Within r²SCAN+rVV10, Zr3In (Pm-3m) is found to have a theoretical density of 7.31 g cm⁻³, an energy relative to competing phases of -44 meV per atom, a cohesion energy of 5.43 eV atom⁻¹ and an electronic density of states at the Fermi level N(EF) of 0.69 per eV per atom.

Sr2Li2Ge5O13 (P-1, No. 2) was studied in DD-r²SCANH with spin-orbit coupling, where its computed bandgap energy equals 7.08 eV.

Within HSE, RbGaSe2O8 (P321, No. 150) is found to have a computed bandgap energy of 4.83 eV.

Within r²SCAN, Al5Co2Ta (I4/mmm, No. 139) is found to have a theoretical density of 6.68 g cm⁻³, an energy relative to competing phases of 25 meV per atom, a cohesion energy of 4.85 eV atom⁻¹ and an electronic density of states at the Fermi level N(EF) of 0.14 per eV per atom.

Within r²SCAN+DMFT at 600 K with no U on the anions, paramagnetic, from the conductivity under 0.5 eV, RuAgO4 (I4_1/a, No. 88) is found to have a plasma energy from the DMFT conductivity integrated up to 0.5 eV of 2.22 eV.

Within r²SCAN, K3BAs2 (C2/c, No. 15) is found to have a K0 of 19 GPa.

Within r²SCAN, La4Ge2Bi (I-42d) is found to have a red-green coordinate a* minus yellow-blue coordinate b* of 2.1.

Within r²SCAN+rVV10, Bi3PTe2 (C2/c) is found to have a formation energy of 0.01 eV atom⁻¹.